MgZnO<sub>2</sub> (No. 187) (-1% biaxial strain in the (10-10) plane) was studied in PBEsol (remark: without LO-TO splitting), where its highest Γ-point phonon frequency equals 508 cm-1.
Within PBE, Mg<sub>4</sub>HgTe<sub>5</sub> (No. 44) is found to have a compression modulus of 34 GPa.
When GaN (P63mc) is measured, the band gap is 3.4 eV (hexagonal). Within GW (G₀W₀@LDA), wurtzite GaN (No. 186) is found to have a computed band gap E<sub>g</sub> of 3.24 eV.
In the lab, unstrained ZnTe (cubic, F-43m) shows a band gap of 2.26 eV (300 K). ZnTe (F-43m) (+2.25% biaxial strain in the (001) plane, other dimensions held) was studied in GW (G₀W₀@PBE), where its computed minimum vertical band gap equals 1.953 eV.